Computed values

## AlIrLiMg (No. 216)
DFT-r2SCAN results
formation energy: -0.59 eV/atom

## Sc4AsTe3 (Cmmm)
DFT-r2SCAN results
formation energy: -1.40 eV/atom

## AsBaBiZn (No. 139)
DFT-r2SCAN results
formation energy: -0.78 eV/atom

## GeLiSbSe3 (No. 1)
r2SCAN+rVV10 results
formation energy: -0.54 eV/atom

## B2Hf2Ru5Ta (No. 127)
DFT-r2SCAN results
formation energy: -0.76 eV/atom

## AgO16Zr7 (No. 1)
PBE0 results
formation energy: -3.03 eV/atom

## BFeTa (No. 189)
DFT-r2SCAN results
formation energy: -0.56 eV/atom

## Ca3GeN (Pm-3m)
r2SCANh results
formation energy: -0.84 eV/atom

## H4Ni3O9Si2 (No. 157)
DFT-r2SCAN results
formation energy: -1.78 eV/atom

## B6Nb2Ta3 (No. 65)
DFT-r2SCAN results
formation energy: -0.85 eV/atom

## V20PdSi4C7 (Cmm2)
DFT-r2SCAN results
formation energy: -0.48 eV/atom

## Ag2BiSbSe4 (I-4m2)
r2SCAN+rVV10 results
formation energy: -0.24 eV/atom

## Ba2O7Sb2 (No. 74)
r2SCAN+rVV10 results
formation energy: -2.32 eV/atom

## BaF4Pd (No. 140)
DFT-HSE06 results
formation energy: -2.77 eV/atom

## Mn3NiZr2 (No. 194)
DFT-r2SCAN results
formation energy: -0.24 eV/atom

## NiO6Si2Zn (No. 15)
r2SCAN+U results
formation energy: -2.46 eV/atom